Simulation summary

| Compound | Symmetry | System | Method | Remark | Result |
|---|---|---|---|---|---|
| α-GeSe | - | P substituting for Ge | DD-RSH-CAM | this method missed its lab check | trap level E$_t$ − E$_v$ (+/−) 0.87 eV; trap depth E$_c$ − E$_t$ (+/−) 0.42 eV |
| α-quartz SiO2 | P3221 | P on Si's site | HSE06 | the host's gap may be too narrow; this method missed its lab check | trap level E$_t$ − E$_v$ (+/−) 5.88 eV; trap depth E$_c$ − E$_t$ (+/−) 1.94 eV |
| ZB GaAs | - | Pt substituting for Ga | G0W0 from r2SCAN + r2SCAN relaxation energies | spin-orbit coupling matters here, and is left out; less sure for a partly filled d or f shell; not converged with the cell's size; not checked against measurements | trap level E$_t$ − E$_v$ (0/−) 0.86 eV |
| monoclinic ZrO$_2$ | - | Li substituting for Zr, total spin moment of 1 μB in the 0 charge state and 0 μB in the -1 charge state | HISS | this method missed its lab check | trap level E$_t$ − E$_v$ (0/−) 2.09 eV; trap depth E$_c$ − E$_t$ (0/−) 4.04 eV |
| ZnInGaO$_4$ | R3m | Re substituting for In | r2SCAN with HSE06 band edges | spin-orbit coupling matters here, and is left out; less sure for a partly filled d or f shell; the host's gap may be too narrow | trap level E$_t$ − E$_v$ (3+/2+) 1.00 eV; trap depth E$_c$ − E$_t$ (3+/2+) 2.03 eV; trap level E$_t$ − E$_v$ (2+/+) 1.50 eV; trap depth E$_c$ − E$_t$ (2+/+) 1.52 eV |
| α-Al$_2$O$_3$ | - | Fe substituting for Al, total spin moment of 4 μB in the +1 charge state and 5 μB in the 0 charge state, with a metastable structure in the +1 charge state | HISS | this method missed its lab check | trap level E$_t$ − E$_v$ (+/0) 1.15 eV; trap depth E$_c$ − E$_t$ (+/0) 8.29 eV |
| ordered PbZr$_{0.5}$Ti$_{0.5}$O$_3$ | R3m | H substituting for O, Wyckoff 9b, coordination shell 1 × Ti and 1 × Zr, mean distance 2.05 Å | HSE06 | the host's gap is unsure; this method missed its lab check | trap level E$_t$ − E$_v$ (+/0) 3.06 eV; trap depth E$_c$ − E$_t$ (+/0) 0.87 eV |
| ScAl7N8 | Cm | C on Al's site, an ordered alloy, on the 2a site with 4 N neighbours at a mean 1.91 Å | DD-RSH-CAM | a charge may not be stable; this method missed its lab check | trap level E$_t$ − E$_v$ (−/2−) 5.59 eV; trap depth E$_c$ − E$_t$ (−/2−) 0.43 eV; trap level E$_t$ − E$_v$ (2−/3−) 5.72 eV; trap depth E$_c$ − E$_t$ (2−/3−) 0.29 eV |